Calculated properties

Task: estimate the HSE06 result for orthorhombic Ba2SiO4 (Pnma).
Answer: computed widest gap near the Fermi level 6.420 eV and computed gap between filled and empty levels 6.420 eV